α-cristobalite SiO2(101) with 4.9 single silanols per nm², etch step (*O)2Si(OH)2 + H3PO4(g) → (*O)Si(OH)2(OPO(OH)2) + *OH (H3PO4 breaking the Si-O back bond; once the site has reacted with 1 H2O), 1.63 nm² cell / RPBE//r2SCAN+rVV10 (remark: r2SCAN+rVV10 missed its lab check on barriers; a higher saddle may lie on the way; the saddle may be that of another motion) / activation barrier (from the adsorbed state): 1.50 eV / transition-state energy (relative to the separated reactants): 0.79 eV / reverse barrier: 0.69 eV
Si(100)-(2×1), with one H on each dimer atom, etch step H2O2(g) → H2O (near the surface, with no covalent bond to it) + O (on its neighbour Si and the site's own Si), with the surface's Si-Si (the named bond) parted (the first reaction of H2O2 near the Si-Si back bond of (*Si)2SiF2; once the site has reacted with 1 HF), 1.18 nm² cell / HSE06-D3(BJ)//r2SCAN+rVV10 with a CCSD(T) cluster correction (remark: r2SCAN+rVV10 missed its lab check on barriers; another bond may react more easily) / activation barrier (from the adsorbed state): 0.90 eV / transition-state energy (relative to the separated reactants): 0.61 eV / reverse barrier: 6.36 eV / overall barrier (largest rise from any state to a later one): 0.90 eV